First-principles data

We ran PBE linear response, Monte Carlo on Lu$_6$VSb$_2$ [No. 189] (transition: Curie) and found that its Curie temperature by linear response is 158 K.

We ran PBE linear response, Monte Carlo on Rh2MnSi [Fm-3m] (transition: Curie) and found that its Curie temperature by linear response is 414 K.

We ran r2SCAN linear response, Monte Carlo on RuCrSr2O6 [R-3] (transition: Curie) and found that its Curie temperature by linear response is 569 K.

We ran r2SCAN linear response, Monte Carlo on Fe3Pt [R-3m] (transition: Curie) and found that its Curie temperature by linear response is 1545 K. When Fe3Pt (L1_2 (Cu3Au type), ordered, Pm-3m) is measured, the Curie temperature is 470 K.